B3 BeTe(110) grown on cubic CdS(110) by HSE06 (remark: this method missed its lab check) -> band offset CBM(BeTe) − CBM(CdS) 1.63 eV
rock salt-type BaO(001)/Au(111) interface by r2SCAN+rVV10 with HSE06 band edges -> n-SBH 2.64 eV
Si0.5Ge0.5/Si(001) heterostructure with an interfacial Ge or Si atom replaced by B, 1.69 × 10¹⁴ atoms per square centimeter by HSE06 (remark: the alloy is an ordered stand-in) -> interface segregation energy E_seg with respect to bulk Si -0.19 eV, E_seg (relative to bulk Si0.5Ge0.5) 0.07 eV, partitioning energy (bulk Si0.5Ge0.5 minus bulk Si) -0.26 eV
4H-SiC/a-B0.6Dy0.4O0.91N0.39 interface by r2SCAN with hybrid band edges (remark: a learned potential made the glass; 4f levels left out) -> hole barrier height 1.685 eV
crystalline AlIr on amorphous HfO2 with 2 O/nm² between them by r²SCAN (remark: a learned potential made the glass) -> electrode work function (WF) after interface cleavage 4.776 eV, work of adhesion W_ad for rigid separation 3.243 J/m²
CuTa/a-ZrO2 stack by r²SCAN (remark: a learned potential made the glass; this method failed a lab check: effective work function on HfO₂) -> eWF 3.972 eV
Im-3m Mo(111) on Fm-3m Ca(111) by r2SCAN+rVV10 -> separation work 2.27 J/m², closest atomic contact across the interface 2.85 Å, work function of Mo minus that of Ca 0.87 eV
AlHf/a-Al2O3 stack by r²SCAN (remark: a learned potential made the glass) -> electrode work function (WF) after interface cleavage 3.756 eV, work of adhesion W_ad for rigid separation 2.388 J/m²
La2Sb on AlN(10-10) by r²SCAN -> areal energy density of the interface 0.90 J/m²
film of rhombohedral Bi(01-12) on tetragonal BaZrN2(001) by r2SCAN+rVV10 with HSE06 band edges (remark: this method failed a lab check: a barrier's change between two metals on one substrate) -> n-SBH 1.44 eV, p-SBH 0.55 eV
film of cubic RuAl(110) on half-Heusler LiAlSi(110) by r2SCAN+rVV10 -> closest atomic contact across the interface 2.46 Å, interface dipole barrier 1.07 eV
film of rhombohedral Ni3S2(01-12) on monoclinic AlGa3N4(010) [wurtzite (11-20)] by r2SCAN+rVV10 -> closest atomic contact across the interface 1.91 Å, interface dipole barrier -0.02 eV